Computed values

HfK2Cs2Se4 (C222) was studied in DFT (PBEsol), where its V/N equals 47.7 A^3/atom. CrV2TiC4 (R3m) was studied in EV93, where its calculated band-gap energy equals 0.00 eV. PtSnS2Te2 (Imm2) (-2% uniaxial strain along [010]) was studied in r2SCAN meta-GGA, where its lattice parameter a equals 7.683 Å, its b equals 7.685 Å, its unit-cell parameter c equals 10.73 Å, its crystallographic density D_x equals 6.637 g/cc, its mean distance to the closest neighbouring atom equals 2.560 Å and its smallest first-neighbour distance of tin equals 2.587 Å. Within r²SCAN+D3(BJ), AgMg2Cl5 (Cmcm) (remark: doubtful) is found to have a directionally averaged hole effective mass (harmonic mean) of 6.397 mₑ.